Calculations on Al₂Ti [Cmmm] (off-stoichiometric with 0.2 at% extra Ti, axes chosen so that a < b) with r2SCAN + dilute-defect thermodynamics (remark: this method missed its lab check on diffusion in compounds; a lower path may exist; may not be converged with the cell's size; uses lower magnetic states in which it wasn't relaxed) yield an effective diffusion activation energy, interstitial Ti, c direction, 300 °C, including formation and migration contributions of 4.86 eV.